We ran DFT-PBE on PbAg2GeSe4 in I-4, tetragonal (+2% strain along the [110] axis, no transverse cell relaxation) (remark: doubtful) and found that its directional harmonic mean hole mass ⟨1/mh*⟩⁻¹ is 0.602 m0.
When MgSiSb2 in I-42d, tetragonal is calculated with DFT-PBEsol, the frequency of the lowest Γ-point optical mode (negative values denote imaginary frequencies) is 42.89 cm^-1.
When AlLu4LiSe8 in F-43m, cubic is calculated with DFT-PBEsol, the unit-cell parameter a is 11.23 Å, the theoretical density is 6.409 g/cm^3 and the mean NN distance is 2.543 Å.
We ran MACE-MPA-0 (machine-learned potential) on AgWO3 in Pm-3m (remark: without LO-TO splitting) and found that its ω_max(Γ) is 443 cm^-1.
We ran DFT-PBE on TiReTe4 in P-6m2 (remark: doubtful: it includes the strain energy of another functional's geometry) and found that its ΔEf is -0.18 eV per atom.
When marcasite-type ruthenium diarsenide in Pnnm, orthorhombic is calculated with r²SCAN+rVV10, the Debye characteristic temperature from elastic data is 492.7 K.
When Zr2SnBaO6 in P4/mmm, tetragonal is calculated with MACE-MPA-0 (machine-learned potential), the ΔEf is -2.90 eV per atom.
We ran HSE03 on a sheet of SnZrS2Se2 (uniaxial strain of -2% parallel to the shortest primitive vector) (remark: doubtful) and found that its ionization potential (IP) is 6.42 eV.
We ran DFT-PBE on a sheet of GeSe (-1.5% biaxial strain in its plane) and found that its E_vac − E_CBM is 3.68 eV.
We ran RPBE on scandium tantalate in C2/c, monoclinic and found that its theoretical bandgap energy is 3.78 eV.
We ran GFN1-xTB (tight binding) on ordered Sn0.2Si0.8 in R3m, rhombohedral and found that its frequency of the lowest Γ-point optical mode (negative values denote imaginary frequencies) is 35.27 cm^-1.
When ordered Sn0.25Si0.75 in Cm, monoclinic is calculated with SevenNet-0 (machine-learned potential), the ΔEf is 0.12 eV per atom.
We ran DFT-PBEsol on Co4WTa in F-43m, cubic (ferromagnetic) and found that its total magnetic moment per atom is 0.21 μ_B/atom.
When PtNi3Al4 in P4/mmm is calculated with DFT-PBEsol, the unit-cell parameter a is 2.880 Å, the c-axis lattice parameter is 11.95 Å, the theoretical density is 8.030 g/cm^3 and the mean NN distance is 2.506 Å.
When Co4GeSi3 in R3 (at 16 GPa) is calculated with DFT (LDA), the frequency of the lowest Γ-point optical mode (negative values denote imaginary frequencies) is 200.5 cm^-1.
We ran r²SCAN+D3(BJ) on SnAuInLi in F-43m, cubic and found that its volume is 20.0 Å^3/atom.
We ran SevenNet-0 (machine-learned potential) on MgZnSi2O6 in C2/c (remark: without LO-TO splitting) and found that its ω_max(Γ) is 1068 cm^-1.
We ran DFT-PBEsol on Ni2PdPt3Fe2 in Pmm2, orthorhombic and found that its ΔEf is -0.14 eV per atom.
We ran PW91 on RuMgP2 in R3m, rhombohedral and found that its theoretical bandgap energy is 0.00 eV.
We ran DFT-PBEsol on Al2NiRh in P4/mmm, tetragonal and found that its DOS within ~0.2 eV of EF is 0.427 states/eV per atom and its ⟨vF⟩ is 4.721 10⁵ m/s.
We ran PBE+U on In4AuGd in Cmcm, orthorhombic and found that its ΔEf is -0.31 eV per atom.
We ran DFT-PBE on NbTaSe5 in Pmm2, orthorhombic and found that its ΔEf is -0.39 eV per atom.
When ordered PbHf0.5Ti0.5O3 in R3m, rhombohedral is calculated with DFT (LDA), the directional harmonic mean hole mass ⟨1/mh*⟩⁻¹ is 0.587 m0 and the relative total energy (P4mm phase taken as zero) is 4.65 meV atom⁻¹.
We ran DFT-PBEsol on Ni7Pd2Fe2Mn in P4mm, tetragonal (biaxially strained by +2% in the (001) plane, cell otherwise fixed) and found that its theoretical bandgap energy is 0.00 eV.